First-principles data

orthorhombic Al4 Co1 Cu2 Pt1 in Cmmm, orthorhombic
functional: MACE-MPA-0 (machine-learned potential)
remark: doubtful: it relaxed to a cell whose proportions differ from the given one's by over 8%
mean atomic volume: 13.1 Å3/atom

cubic Bi1 Li1 Pb1 in F4̄3m, cubic
functional: revPBE
mean atomic volume: 34.8 Å3/atom